DFT results

Calculations on Cs7Au5O2 (Immm) with r2SCAN+SOC (remark: The undoped crystal's own electrons and holes change the coefficient by 10 μV/K or more up to 10¹⁹ per cm³ at 900 K, and the second set's often at heavier doping and lower temperature too. Those values, of which some even have their sign reversed, hang on the gap, and on giving electrons and holes the same relaxation time. r2SCAN usually makes a gap too narrow. HSE06 gives these bands a gap of 1.71 eV) yield a number density of carriers of each sign without doping at 600 K of 1.4e+16 cm^-3 and a number density of carriers of each sign without doping at 900 K of 6.1e+17 cm^-3.
With r2SCAN+SOC, we obtain for Ca₃Ga₅ (Cmcm, No. 63) (remark: The undoped crystal's own electrons and holes change the coefficient by 10 μV/K or more up to 10²¹ per cm³ at 300 K, up to 10²¹ at 600 K and up to 10²¹ at 900 K, and the second set's often at heavier doping and lower temperature too. Those values hang on the overlap, and on giving electrons and holes the same relaxation time. r2SCAN can close a real gap. HSE06 gives these bands no gap) a number density of carriers of each sign without doping at 300 K of 3.2e+21 cm^-3, a number density of carriers of each sign without doping at 600 K of 3.2e+21 cm^-3 and a number density of carriers of each sign without doping at 900 K of 3.2e+21 cm^-3.
Calculations on SrBiCuSe3 (P21/m) with HSE06+SOC yield a number density of carriers of each sign without doping at 600 K of 2.1e+16 cm^-3 and a number density of carriers of each sign without doping at 900 K of 6.7e+17 cm^-3.
Calculations on SrWN3 (P1) with HSE06+SOC yield a number density of carriers of each sign without doping at 900 K of 3.1e+15 cm^-3.
Calculations on SrYCuTe₂Se (Cmcm, No. 63) with HSE06+SOC yield a number density of carriers of each sign without doping at 600 K of 6.2e+14 cm^-3 and a number density of carriers of each sign without doping at 900 K of 4.6e+16 cm^-3.
Calculations on parkerite-type Rh₃Bi₂S₂ with r2SCAN+SOC (remark: The undoped crystal's own electrons and holes change the coefficient by 10 μV/K or more up to 10²¹ per cm³ at 300 K, up to 10²¹ at 600 K and up to 10²¹ at 900 K, and the second set's often at heavier doping and lower temperature too. Those values, of which some even have their sign reversed, hang on the overlap, and on giving electrons and holes the same relaxation time. r2SCAN can close a real gap) yield a number density of carriers of each sign without doping at 300 K of 1.3e+21 cm^-3, a number density of carriers of each sign without doping at 600 K of 1.4e+21 cm^-3 and a number density of carriers of each sign without doping at 900 K of 1.5e+21 cm^-3.
With HSE06+SOC, we obtain for Ge₂TeSe (R3m, No. 160) a number density of carriers of each sign without doping at 300 K of 4.5e+16 cm^-3, a number density of carriers of each sign without doping at 600 K of 2.3e+18 cm^-3 and a number density of carriers of each sign without doping at 900 K of 1.1e+19 cm^-3.
Calculations on Pt₃In₂ (P6₃/mmc, No. 194) with r2SCAN+SOC (remark: The undoped crystal's own electrons and holes change the coefficient by 10 μV/K or more up to 10²¹ per cm³ at 300 K, up to 10²¹ at 600 K and up to 10²¹ at 900 K, and the second set's often at heavier doping and lower temperature too. Those values, of which some even have their sign reversed, hang on the overlap, and on giving electrons and holes the same relaxation time) yield a number density of carriers of each sign without doping at 300 K of 4.5e+20 cm^-3, a number density of carriers of each sign without doping at 600 K of 5.5e+20 cm^-3 and a number density of carriers of each sign without doping at 900 K of 7e+20 cm^-3.
Calculations on PdSiSe₃ (C2/m, No. 12) with HSE06+SOC yield a number density of carriers of each sign without doping at 900 K of 2.4e+15 cm^-3.
With r2SCAN+SOC, we obtain for TiGeTe₄ (Cmc2₁, No. 36) (remark: The undoped crystal's own electrons and holes change the coefficient by 10 μV/K or more up to 10¹⁸ per cm³ at 300 K, up to 10¹⁹ at 600 K and up to 10²⁰ at 900 K, and the second set's often at heavier doping and lower temperature too. Those values hang on the gap, and on giving electrons and holes the same relaxation time. r2SCAN usually makes a gap too narrow. HSE06 gives these bands a gap of 0.61 eV) a number density of carriers of each sign without doping at 300 K of 1.6e+17 cm^-3, a number density of carriers of each sign without doping at 600 K of 6.6e+18 cm^-3 and a number density of carriers of each sign without doping at 900 K of 3.5e+19 cm^-3.
With r2SCAN+SOC, we obtain for Bi₃AsTe₃ (P2₁/m, No. 11) (remark: The undoped crystal's own electrons and holes change the coefficient by 10 μV/K or more up to 10²⁰ per cm³ at 300 K, up to 10²¹ at 600 K and up to 10²¹ at 900 K, and the second set's often at heavier doping and lower temperature too. Those values, of which some even have their sign reversed, hang on the overlap, and on giving electrons and holes the same relaxation time. r2SCAN can close a real gap. HSE06 gives these bands no gap) a number density of carriers of each sign without doping at 300 K of 7e+19 cm^-3, a number density of carriers of each sign without doping at 600 K of 1.5e+20 cm^-3 and a number density of carriers of each sign without doping at 900 K of 2.8e+20 cm^-3.
With r2SCAN+SOC, we obtain for chalcopyrite InAlAs₂ a number density of carriers of each sign without doping at 900 K of 6.3e+15 cm^-3.
Calculations on Ag₈SF₆ (R3̄, No. 148) with HSE06+SOC yield a number density of carriers of each sign without doping at 600 K of 3e+15 cm^-3 and a number density of carriers of each sign without doping at 900 K of 1.9e+17 cm^-3.
With r2SCAN+SOC, we obtain for rubidium hexaiodostannate (Fm3̄m, No. 225) (remark: The undoped crystal's own electrons and holes change the coefficient by 10 μV/K or more up to 10¹⁹ per cm³ at 300 K, up to 10²⁰ at 600 K and up to 10²⁰ at 900 K, and the second set's often at heavier doping and lower temperature too. Those values, of which some even have their sign reversed, hang on the gap, and on giving electrons and holes the same relaxation time. r2SCAN usually makes a gap too narrow. HSE06 gives these bands a gap of 0.56 eV) a number density of carriers of each sign without doping at 300 K of 7.8e+17 cm^-3, a number density of carriers of each sign without doping at 600 K of 8.8e+18 cm^-3 and a number density of carriers of each sign without doping at 900 K of 2.7e+19 cm^-3.
With r2SCAN+SOC, we obtain for Ge₇Si₂₅ (P1, No. 1) (remark: The undoped crystal's own electrons and holes change the coefficient by 10 μV/K or more up to 10¹⁹ per cm³ at 900 K, and the second set's often at heavier doping and lower temperature too. Those values hang on the gap, and on giving electrons and holes the same relaxation time. r2SCAN usually makes a gap too narrow. HSE06 gives these bands a gap of 1.04 eV) a number density of carriers of each sign without doping at 600 K of 6.8e+16 cm^-3 and a number density of carriers of each sign without doping at 900 K of 1.4e+18 cm^-3.
With HSE06+SOC, we obtain for Ga2AlAsTe3 (Cm) a number density of carriers of each sign without doping at 600 K of 2.6e+16 cm^-3 and a number density of carriers of each sign without doping at 900 K of 7.1e+17 cm^-3.
Calculations on In₂F₃ (C2/m, No. 12) with HSE06+SOC yield a number density of carriers of each sign without doping at 900 K of 1.9e+15 cm^-3.
With r2SCAN+SOC, we obtain for Ba₂SnSbP (P2₁/m, No. 11) (remark: The undoped crystal's own electrons and holes change the coefficient by 10 μV/K or more up to 10¹⁹ per cm³ at 300 K, up to 10²⁰ at 600 K and up to 10²⁰ at 900 K, and the second set's often at heavier doping and lower temperature too. Those values, of which some even have their sign reversed, hang on the gap, and on giving electrons and holes the same relaxation time. r2SCAN usually makes a gap too narrow. HSE06 gives these bands a gap of 0.23 eV) a number density of carriers of each sign without doping at 300 K of 2.5e+18 cm^-3, a number density of carriers of each sign without doping at 600 K of 1.5e+19 cm^-3 and a number density of carriers of each sign without doping at 900 K of 3.5e+19 cm^-3.
Calculations on sodium tetratungstate (C2/m, No. 12) with r2SCAN+SOC yield a number density of carriers of each sign without doping at 900 K of 1.3e+16 cm^-3.
Calculations on Ge₃TeSe₂ (P3m1, No. 156) with r2SCAN+SOC (remark: The undoped crystal's own electrons and holes change the coefficient by 10 μV/K or more up to 10¹⁸ per cm³ at 600 K and up to 10¹⁹ at 900 K, and the second set's often at heavier doping and lower temperature too. Those values, of which some even have their sign reversed, hang on the gap, and on giving electrons and holes the same relaxation time. r2SCAN usually makes a gap too narrow. HSE06 gives these bands a gap of 0.55 eV) yield a number density of carriers of each sign without doping at 300 K of 3.7e+15 cm^-3, a number density of carriers of each sign without doping at 600 K of 7.4e+17 cm^-3 and a number density of carriers of each sign without doping at 900 K of 6e+18 cm^-3.
Calculations on AsSe2 (C2) with r2SCAN+SOC yield a number density of carriers of each sign without doping at 600 K of 6.7e+14 cm^-3 and a number density of carriers of each sign without doping at 900 K of 8.3e+16 cm^-3.
With r2SCAN+SOC, we obtain for In₄As₃P (P4̄3m, No. 215) (remark: The undoped crystal's own electrons and holes change the coefficient by 10 μV/K or more up to 10¹⁸ per cm³ at 600 K and up to 10¹⁹ at 900 K, and the second set's often at heavier doping and lower temperature too. Those values, of which some even have their sign reversed, hang on the gap, and on giving electrons and holes the same relaxation time. r2SCAN usually makes a gap too narrow. HSE06 gives these bands a gap of 0.57 eV) a number density of carriers of each sign without doping at 300 K of 5.2e+15 cm^-3, a number density of carriers of each sign without doping at 600 K of 2.7e+17 cm^-3 and a number density of carriers of each sign without doping at 900 K of 1.4e+18 cm^-3.
Calculations on Bi2Ge3S6 (C2/m) with HSE06+SOC yield a number density of carriers of each sign without doping at 300 K of 2.9e+15 cm^-3, a number density of carriers of each sign without doping at 600 K of 5.4e+17 cm^-3 and a number density of carriers of each sign without doping at 900 K of 4.9e+18 cm^-3.
Calculations on wurtzite-derived cadmium germanium nitride with r2SCAN+SOC yield a number density of carriers of each sign without doping at 900 K of 1.3e+16 cm^-3.
Calculations on Cd₄TeSe₂S (I4̄2m, No. 121) with HSE06+SOC yield a number density of carriers of each sign without doping at 900 K of 2.8e+15 cm^-3.
With r2SCAN+SOC, we obtain for NbNiB₂ (Pnma, No. 62) (remark: The undoped crystal's own electrons and holes change the coefficient by 10 μV/K or more up to 10²¹ per cm³ at 300 K, up to 10²¹ at 600 K and up to 10²¹ at 900 K, and the second set's often at heavier doping and lower temperature too. Those values, of which some even have their sign reversed, hang on the overlap, and on giving electrons and holes the same relaxation time. r2SCAN can close a real gap) a number density of carriers of each sign without doping at 300 K of 2.6e+21 cm^-3, a number density of carriers of each sign without doping at 600 K of 2.9e+21 cm^-3 and a number density of carriers of each sign without doping at 900 K of 3.2e+21 cm^-3.
Calculations on C₄H₆ClCuN₁₀ (P2/c, No. 13) with HSE06+SOC (remark: The electrons are so heavy that they may hop rather than move in bands, which the calculation assumes) yield a number density of carriers of each sign without doping at 900 K of 3.9e+17 cm^-3.
With HSE06+SOC, we obtain for Ga₃AsSe₃ (Cm, No. 8) a number density of carriers of each sign without doping at 900 K of 1.3e+16 cm^-3.
With r2SCAN+SOC, we obtain for Hg₂GeSe₄ (I4̄, No. 82) (remark: The undoped crystal's own electrons and holes change the coefficient by 10 μV/K or more up to 10¹⁹ per cm³ at 900 K, and the second set's often at heavier doping and lower temperature too. Those values hang on the gap, and on giving electrons and holes the same relaxation time. r2SCAN usually makes a gap too narrow. HSE06 gives these bands a gap of 1.14 eV) a number density of carriers of each sign without doping at 600 K of 1.5e+16 cm^-3 and a number density of carriers of each sign without doping at 900 K of 3.4e+17 cm^-3.
With HSE06+SOC, we obtain for CuBe₂GaTe₄ (I4̄2m, No. 121) a number density of carriers of each sign without doping at 900 K of 5.6e+15 cm^-3.
With r2SCAN+SOC, we obtain for Rb₃Au₃Sb₂ (R3̄m, No. 166) (remark: The undoped crystal's own electrons and holes change the coefficient by 10 μV/K or more up to 10¹⁸ per cm³ at 900 K, and the second set's often at heavier doping and lower temperature too. Those values hang on the gap, and on giving electrons and holes the same relaxation time. r2SCAN usually makes a gap too narrow. HSE06 gives these bands a gap of 1.46 eV) a number density of carriers of each sign without doping at 900 K of 7.1e+16 cm^-3.
With r2SCAN+SOC, we obtain for LaMg₃Bi₃ (R3̄, No. 148) (remark: The undoped crystal's own electrons and holes change the coefficient by 10 μV/K or more up to 10¹⁸ per cm³ at 600 K and up to 10¹⁹ at 900 K, and the second set's often at heavier doping and lower temperature too. Those values hang on the gap, and on giving electrons and holes the same relaxation time. r2SCAN usually makes a gap too narrow. HSE06 gives these bands a gap of 0.48 eV) a number density of carriers of each sign without doping at 300 K of 1.3e+15 cm^-3, a number density of carriers of each sign without doping at 600 K of 6.8e+17 cm^-3 and a number density of carriers of each sign without doping at 900 K of 6.9e+18 cm^-3.